When C2H2 adsorbed on Mo(111) is calculated with detailed balance with unit sticking on r2SCAN+rVV10//rev-vdW-DF2 (remark: the same calculation in rev-vdW-DF2 missed its lab check on binding energies), the log10 of the desorption rate constant in s⁻¹ (200 °C) is -23.4, the log10 of the desorption rate constant in s⁻¹ (300 °C) is -16.3 and the log10 of the desorption rate constant in s⁻¹ (400 °C) is -11.4.